Calculations on perovskite BaTiO3 with 1 Na for Ba and 1 Ta for Ti in 8 formula units (one quasi-random cell, stress-free, space group Cm, pseudocubic axes a ≤ b ≤ c) with PBEsol on r²SCAN+rVV10 geometries (remark: not checked against measurements) yield an average a-axis dynamical effective charge of barium of 2.78 e, an average Z*bb(Ba) of 2.78 e, an average Born effective charge of Ba along the c axis of 2.77 e, an average a-axis dynamical effective charge of sodium of 1.20 e, an average Z*bb(Na) of 1.20 e and an average Born effective charge of Na along the c axis of 1.23 e.
With PBEsol on r²SCAN+rVV10 geometries, we obtain for perovskite-phase BaZrO₃ with 1 yttrium and 1 tantalum co-substituted for zirconium in every 8 formula units (stress-free P4/m structure, most stable ordering found, pseudocubic frame with a ≤ b ≤ c) (remark: not checked against measurements) an average a-axis dynamical effective charge of barium of 2.71 e, an average Z*bb(Ba) of 2.71 e, an average Born effective charge of Ba along the c axis of 2.82 e, an average a-axis dynamical effective charge of zirconium of 6.04 e, an average Z*bb(Zr) of 6.04 e and an average Born effective charge of Zr along the c axis of 6.07 e.
With PBEsol on r²SCAN+rVV10 geometries, we obtain for the 8-formula-unit BaZrO₃ perovskite supercell with 6 Sn substituted for Zr (one quasi-random atomic arrangement, vanishing stress tensor, symmetry P4/mmm, pseudo-cubic axes a, b, c from shortest to longest) (remark: not checked against measurements) an average a-axis dynamical effective charge of barium of 2.77 e, an average Z*bb(Ba) of 2.77 e, an average Born effective charge of Ba along the c axis of 2.77 e, an average a-axis dynamical effective charge of tin of 4.47 e, an average Z*bb(Sn) of 4.47 e and an average Born effective charge of Sn along the c axis of 4.48 e.